First-principles data

When orthorhombic SrGe2O5 [Cmce] is calculated with DFT-r2SCAN, the Bader volume averaged over Sr sites is 16.0 Å^3, the Bader volume averaged over Ge sites is 6.8 Å^3 and the Bader volume averaged over O sites is 12.4 Å^3. We ran DFT-r2SCAN on tetragonal Ca2IrCu3Sn4 [P-4m2] and found that its Bader volume averaged over Ca sites is 14.9 Å^3, its Bader volume averaged over Ir sites is 26.6 Å^3, its Bader volume averaged over Cu sites is 18.0 Å^3 and its Bader volume averaged over Sn sites is 25.3 Å^3. We ran r2SCAN+U on Tutton salt Tl2Cu(SeO4)2·6H2O and found that its Bader volume averaged over Tl sites is 31.1 Å^3, its Bader volume averaged over Cu sites is 9.3 Å^3, its Bader volume averaged over H sites is 1.7 Å^3, its Bader volume averaged over Se sites is 8.7 Å^3 and its Bader volume averaged over O sites is 17.4 Å^3. When trigonal Sc3PtCu2 [P-3m1] is calculated with DFT-r2SCAN, the Bader volume averaged over Sc sites is 11.0 Å^3, the Bader volume averaged over Pt sites is 28.9 Å^3 and the Bader volume averaged over Cu sites is 20.6 Å^3. When rhombohedral Ag6BiBr12 [R-3] is calculated with r2SCAN+rVV10, the Bader volume averaged over Ag sites is 21.3 Å^3, the Bader volume averaged over Bi sites is 21.1 Å^3 and the Bader volume averaged over Br sites is 35.7 Å^3. We ran DFT-r2SCAN on monoclinic EuHfGe2O7 [C2] and found that its Bader volume averaged over Eu sites is 18.3 Å^3, its Bader volume averaged over Hf sites is 10.3 Å^3, its Bader volume averaged over Ge sites is 7.9 Å^3 and its Bader volume averaged over O sites is 15.3 Å^3. We ran DFT-r2SCAN on rhombohedral La3O3Se [R-3] and found that its Bader volume averaged over La sites is 22.7 Å^3, its Bader volume averaged over O sites is 15.7 Å^3 and its Bader volume averaged over Se sites is 33.8 Å^3. When hexagonal ScZrPt4Ga2 [P-6m2] is calculated with DFT-r2SCAN, the Bader volume averaged over Sc sites is 10.4 Å^3, the Bader volume averaged over Zr sites is 13.2 Å^3, the Bader volume averaged over Pt sites is 21.8 Å^3 and the Bader volume averaged over Ga sites is 13.1 Å^3. When monoclinic Rb2Cr2GeSe6 [C2/m] is calculated with r2SCAN+rVV10, the Bader volume averaged over Rb sites is 28.2 Å^3, the Bader volume averaged over Cr sites is 10.7 Å^3, the Bader volume averaged over Ge sites is 13.1 Å^3 and the Bader volume averaged over Se sites is 31.3 Å^3. We ran r2SCAN+rVV10 on rhombohedral Ba3FeUSe6 [R-3c] and found that its Bader volume averaged over Ba sites is 26.9 Å^3, its Bader volume averaged over Fe sites is 12.0 Å^3, its Bader volume averaged over U sites is 22.3 Å^3 and its Bader volume averaged over Se sites is 33.3 Å^3. When tetragonal Ta4MoFe [P4/mmm] is calculated with DFT-r2SCAN, the Bader volume averaged over Ta sites is 16.5 Å^3, the Bader volume averaged over Mo sites is 17.4 Å^3 and the Bader volume averaged over Fe sites is 14.8 Å^3. We ran DFT-r2SCAN on NiB4 [Cm] and found that its Bader volume averaged over Ni sites is 10.3 Å^3 and its Bader volume averaged over B sites is 6.9 Å^3.